DFT results

| formula | space group | case | theory | remark | result |
|---|---|---|---|---|---|
| tetragonal AgCd₃₂Be₇Te₄₀ | No. 82 | - | r2SCAN+rVV10 | - | ΔEf -0.47 eV/atom |
| TiSnO4 | Pmn21 | - | HSE06 hybrid DFT | - | theoretical lowest direct bandgap 3.50 eV; theoretical band gap in the presence of spin-orbit coupling 3.50 eV |
| monoclinic Tl₂(SeO₃)₃ | No. 14 | - | HSE06 hybrid DFT | - | theoretical band gap 3.67 eV |
| Sc5ZrN4 | C2/m | (11-2) surface | r2SCAN+rVV10 | - | surface energy γ 1.55 J m-2 |
| tetragonal ordered Mg₀.₅Cd₀.₅S | No. 122 | - | r2SCAN+rVV10 | - | magnetic moment per atom 0.00 μB/atom |
| hexagonal Nb₄GaC₂ | No. 194 | - | r2SCAN meta-GGA | - | bulk elastic modulus 209 GPa |
| rhombohedral PdAl₄Si | No. 166 | - | r2SCAN meta-GGA | - | bulk elastic modulus 99 GPa |
| praseodymium stannate pyrochlore | - | - | HSE06 with spin-orbit coupling where it matters, over all directions | without spin-orbit coupling | conduction-band effective mass 0.34 m_0 |